Calculated properties

Calculations on a pair made of a B-on-Al substitution and a vacancy on the N sublattice in 2H-aluminium nitride (charge -1, atom: Al with 3 N at 1.92 to 2.06 Å and 1 B at 2.30 Å, 1.7 Å from the defect) with HSE06 ΔSCF on r2SCAN geometries (remark: such values missed their lab check, which had only other elements) yield a core-level Al 2p binding-energy shift (relative to the perfect crystal) of -0.80 eV.